Relaxed structures from a DFT study of the ligand transfer F* + Zn(C2H5)2 → C2H5* + ZnF(C2H5), which hands C2H5 to a top Al atom (originally bonded to 5 F) on α-AlF3(01-12) at its fivefold site

They can include metastable forms and reference structures, such as a clean host or a free molecule. Learned potentials proposed many of the starting structures, and made any amorphous part.

A slab (Al48C4F144H10Zn), relaxed in r2SCAN+rVV10 with the first 56 atoms held:
207
Lattice="13.872 0 0 0.5614 13.8607 0 0 0 27.5" pbc="T T F"
F 6.68 0.451 6
F 13.616 0.451 6.001
F 3.353 3.916 6
F 10.285 3.914 6.001
F 6.958 7.379 6.001
F 13.898 7.383 6
F 3.633 10.847 6
F 10.57 10.849 6
F 1.965 0.369 7.363
F 8.901 0.369 7.363
F 3.991 1.794 7.396
F 10.927 1.794 7.397
F 5.574 3.834 7.363
F 12.509 3.834 7.362
F 0.663 5.26 7.395
F 7.6 5.259 7.396
F 2.246 7.3 7.363
F 9.181 7.299 7.362
F 4.272 8.725 7.396
F 11.207 8.725 7.395
F 5.854 10.765 7.363
F 12.791 10.765 7.363
F 0.944 12.19 7.396
F 7.88 12.19 7.396
Al 0.153 0.141 7.579
Al 7.089 0.141 7.579
Al 3.762 3.606 7.579
Al 10.697 3.606 7.58
Al 0.434 7.072 7.579
Al 7.37 7.071 7.579
Al 4.042 10.536 7.579
Al 10.978 10.537 7.579
Al 3.605 0.18 7.966
Al 10.541 0.18 7.967
Al 0.277 3.646 7.966
Al 7.214 3.645 7.967
Al 3.886 7.111 7.966
Al 10.822 7.111 7.965
Al 0.559 10.576 7.966
Al 7.494 10.576 7.966
F 6.93 1.913 8.076
F 13.866 1.913 8.076
F 2.002 3.298 8.083
F 8.938 3.297 8.086
F 3.603 5.378 8.076
F 10.539 5.378 8.075
F 5.611 6.763 8.085
F 12.546 6.763 8.082
F 7.211 8.843 8.075
F 14.147 8.843 8.077
F 2.283 10.227 8.084
F 9.219 10.228 8.083
F 3.883 12.308 8.076
F 10.819 12.308 8.077
F 5.891 13.693 8.084
F 12.827 13.693 8.084
F 4.143 3.338 9.42
F 11.063 3.355 9.449
F 0.803 6.812 9.44
F 7.748 6.807 9.423
F 4.422 10.269 9.422
F 11.355 10.27 9.419
F 1.095 13.73 9.418
F 8.027 13.735 9.423
F 3.291 0.605 9.615
F 10.226 0.599 9.615
F 6.915 4.072 9.618
F 13.838 4.069 9.612
F 3.578 7.534 9.616
F 10.517 7.523 9.617
F 7.176 11.002 9.613
F 14.112 10.993 9.614
F 5.456 0.599 10.877
F 12.392 0.594 10.875
F 0.679 2.008 10.867
F 7.606 2.017 10.883
F 2.135 4.059 10.872
F 9.073 4.068 10.931
F 4.285 5.48 10.881
F 11.213 5.477 10.935
F 5.738 7.533 10.882
F 12.679 7.527 10.909
F 0.944 8.94 10.914
F 7.88 8.951 10.88
F 2.408 10.992 10.863
F 9.34 11 10.872
F 4.554 12.411 10.881
F 11.491 12.408 10.878
Al 0.272 0.274 11.132
Al 7.209 0.279 11.139
Al 3.885 3.742 11.135
Al 7.489 7.209 11.14
Al 4.157 10.671 11.137
Al 11.093 10.673 11.134
Al 10.825 3.734 11.197
Al 0.557 7.196 11.179
Al 3.743 0.28 11.348
Al 10.678 0.274 11.35
Al 0.421 3.735 11.338
Al 0.693 10.675 11.343
Al 7.627 10.679 11.348
Al 7.354 3.748 11.355
Al 4.026 7.209 11.353
Al 10.959 7.214 11.352
F 3.494 2.043 11.615
F 10.427 2.025 11.621
F 5.598 3.419 11.605
F 12.553 3.394 11.609
F 7.096 5.513 11.615
F 14.043 5.488 11.619
F 2.283 6.871 11.61
F 9.202 6.893 11.611
F 3.773 8.973 11.616
F 10.698 8.981 11.596
F 5.874 10.354 11.611
F 12.81 10.354 11.61
F 7.376 12.441 11.613
F 14.316 12.441 11.603
F 2.551 13.814 11.611
F 9.484 13.809 11.612
F 6.9 0.744 12.877
F 13.836 0.742 12.87
F 10.575 4.131 12.948
F 3.58 4.21 12.874
F 14.166 7.608 12.929
F 7.186 7.679 12.878
F 3.846 11.136 12.875
F 10.773 11.125 12.873
F 4.134 0.005 13.068
F 0.823 3.441 13.057
F 7.709 3.474 13.074
F 4.416 6.942 13.076
F 11.33 7.008 13.069
F 1.104 10.439 13.051
F 8.011 10.407 13.068
F 11.625 13.842 13.069
F 2.119 0.646 14.405
F 9.05 0.636 14.434
F 4.286 2.143 14.4
F 11.228 2.105 14.409
F 5.728 4.116 14.44
F 12.697 4.108 14.448
F 0.965 5.572 14.413
F 7.885 5.622 14.416
F 4.546 9.078 14.43
F 5.995 11.043 14.417
F 12.932 11.072 14.366
F 1.238 12.544 14.417
F 8.149 12.543 14.407
Al 0.377 0.413 14.514
Al 7.306 0.42 14.526
Al 3.992 3.879 14.519
Al 7.586 7.355 14.528
F 2.416 7.574 14.452
F 9.324 7.621 14.466
F 11.491 9.091 14.494
Al 4.252 10.814 14.525
Al 11.194 10.823 14.521
Al 0.675 7.321 14.633
Al 10.942 3.846 14.671
Al 3.883 0.4 14.903
Al 10.824 0.389 14.903
Al 0.578 3.84 14.868
Al 7.493 3.865 14.908
Al 4.167 7.327 14.921
Al 11.09 7.329 14.899
Al 0.82 10.804 14.877
Al 7.759 10.8 14.907
F 10.73 5.563 15.008
F 0.481 9.031 15.017
F 5.678 0.082 15.098
F 12.629 0.071 15.094
F 0.246 2.053 15.133
F 7.158 2.06 15.137
F 2.37 3.526 15.085
F 9.255 3.507 15.055
F 3.844 5.521 15.136
F 5.964 7.012 15.096
F 12.873 6.971 15.058
F 7.431 9.004 15.13
F 2.625 10.488 15.1
F 9.56 10.492 15.09
F 4.123 12.462 15.129
F 11.061 12.456 15.139
F 3.585 0.83 16.483
F 10.549 0.777 16.498
H 11.544 3.403 16.497
F 0.357 4.222 16.498
F 7.233 4.287 16.498
F 10.878 7.635 16.53
F 3.92 7.731 16.517
F 0.504 11.18 16.468
F 7.477 11.221 16.491
H 1.132 6.732 16.557
H 10.281 4.579 17.079
H 13.952 8.14 17.055
C 11.191 4.044 17.354
C 0.776 7.379 17.403
H 1.687 7.882 17.732
Zn 12.633 5.289 17.792
H 10.05 2.383 18.225
C 10.864 3.059 18.483
C 13.987 6.497 18.459
H 11.727 2.446 18.748
H 0.873 5.875 18.945
H 13.58 7.155 19.232
H 10.57 3.621 19.372
